Calculated properties

Formula & Symmetry & Functional & Vertical distance between the top and bottom atoms of a layer [Å] & Repeat distance per layer in the bulk [Å] & Closest interlayer contact distance [Å] \\
\hline
monoclinic Nb2NiTe6 & C2/m, monoclinic & r2SCAN+rVV10 & 4.09 & 6.79 & 3.77 \\